Calculated properties

Formula  Space group  Method  Result
OsSn  P213  DFT (r2SCAN)  lattice thermal conductivity along the most conductive direction at room temperature (BTE, r2SCAN) 3.41 W/mK; increase in κL from natural abundance to isotopically pure at room temperature in r2SCAN 0.8 %
Ga4GeSb2Te  I-42m  Boltzmann equation in r²SCAN+rVV10  coherence fraction κC/(κP + κC) at room temperature from r2SCAN BTE calculations 0.77 %; lattice thermal conductivity anisotropy ratio κ_max/κ_min at room temperature (BTE, r2SCAN) 1.14; lattice contribution to the thermal conductivity along the least conducting axis at room temperature, calculated by solving the BTE with the r²SCAN functional 12.35 W/mK; mean phonon Γ/ω at room temperature (r2SCAN BTE) 0.76 %; mean phonon thermal conductivity κph at room temperature calculated using r2SCAN with van der Waals corrections 13.47 W/mK
CaNbO4  P21/c  hybrid DFT (HSE06)  calculated Eg 3.84 eV
Th6Mn23-type Y6Fe23  -  DFT (r2SCAN)  mass density 6.82 g/cm³; E_hull (compound itself excluded from the hull) -16 meV per atom; cohesion energy 4.57 eV atom⁻¹; D(EF) 0.37 per eV per atom
Mg2In2Se5  P-3m1  r²SCAN+rVV10  total magnetic moment per atom 0.00 μB per atom
Sr2FePdO6  R-3  DFT (r2SCAN)  total magnetic moment per atom 0.00 μB per atom
CeHf3N4  R-3m  Eliashberg theory (on r²SCAN's linear response, with PBEsol's spin-orbit correction)  Sommerfeld coefficient γ (r2SCAN, SOC-corrected where applicable) 10.05 mJ/(mol K²); anisotropic Migdal–Eliashberg critical temperature Tc (r²SCAN, SOC-corrected where applicable) 0.3 K; electron-phonon mass enhancement parameter λ 0.33; isotropic Eliashberg Tc (r2SCAN, SOC-corrected where applicable) 0.0 K; λ⟨ω²⟩ (r2SCAN, with any SOC correction) 495 meV²; Allen–Dynes logarithmic average frequency 26.4 meV
LiMgVO4  Cmcm  DFT-LDA  mass density 3.38 g/cm³; E_hull (compound itself excluded from the hull) -7 meV per atom